Calculations on Pca2₁ ZrO2 with 6.25% In on cation sites, compensated by vacancies on 1.56% of O sites (stress-free, one quasi-random Zr30In2O63 cell) with r2SCAN (remark: not checked against measurements) yield a mean optical permittivity of 4.98.

Calculations on (La,Al):HfO2, tetragonal P42/nmc, 6.25% La plus 6.25% Al cation-site substitution with compensating vacancies on 3.12% of O sites (stress-free, one quasi-random Hf28La2Al2O62 cell) with LDA (remark: not checked against measurements; the tetragonal cell is distorted, and is tetragonal only on average) yield a mean optical permittivity of 5.06.

With r2SCAN+rVV10, we obtain for Pca2₁ ZrO2 with 3.12% Pb on cation sites, compensated by vacancies on 1.56% of O sites (stress-free, one quasi-random Zr31PbO63 cell) (remark: not checked against measurements) a mean optical permittivity of 5.12.

With HSE06, we obtain for scandium-doped HfO2, monoclinic P21/c polymorph, 6.25% cation-site substitution, 1.56% of O sites vacant as compensation (stress-free, one quasi-random Hf30Sc2O63 cell) (remark: not checked against measurements) a mean optical permittivity of 4.23.